crystal & system & method & remark & (+1/0) level's depth below the conduction band minimum [eV] & (0/-1) level's depth below the conduction band minimum [eV] & (+1/0) level relative to the valence band maximum [eV] & (0/-1) level relative to the valence band maximum [eV] \\
\hline
substitutional N at the O site in low-density amorphous InGaZnO$_4$ (ρ = 4.75 g/cm³) & original O-site coordination: Ga, Zn and In at 1.83, 2.00 and 2.06 Å, respectively & HSE & a learned potential made the glass; not checked against measurements, and a related check on crystals missed; a single hole may be bound too weakly; one site in one model & 1.41 & 0.52 & 1.28 & 2.17 \\